| compound | case | theory | remark | energy of the heaped or upright form less the flat-lying form [eV] |
|---|---|---|---|---|
| Cu(100)-supported Ru4 cluster | no reaction with the surface | r2SCAN+rVV10 | this method missed its lab check; its magnetic state differs between methods | 2.62 |
| Al_3 cluster on the clean TiN(100) surface | no reaction with the surface | r2SCAN+rVV10 | this method missed its lab check | 1.17 |
| a 2-atom Mo cluster on β-Si3N4(10-10) with 4.5 NH2 and 4.5 NH per nm² | unreacted with the surface | r2SCAN+rVV10 | this method missed its lab check; may include a change of the surface itself; the flat form isn't level | -0.08 |
| a 6-atom Pd cluster on Co(0001) | unreacted with the surface | RPBE | the same calculation in r2SCAN+rVV10 missed its lab check; a larger cell may hold a lower, longer shape | 1.15 |
| a 4-atom Ag cluster on α-cristobalite SiO2(101) with 4.9 single silanols per nm² | unreacted with the surface | r2SCAN+rVV10 | this method missed its lab check; may include a change of the surface itself | 0.02 |
| Mo_5 on clean Ta-terminated θ-TaN(0001) | no reaction with the surface | RPBE | the same calculation in r2SCAN+rVV10 missed its lab check | 1.17 |
| a 6-atom Ru cluster on bare monoclinic HfO2(-111) | unreacted with the surface | PBEsol | the same calculation in r2SCAN+rVV10 missed its lab check | -1.76 |
| Ru_6 cluster on the clean NiAl(110) surface | no reaction with the surface | r2SCAN+rVV10 | this method missed its lab check; a larger cell may hold a lower, longer shape; its magnetic state differs between methods | 0.59 |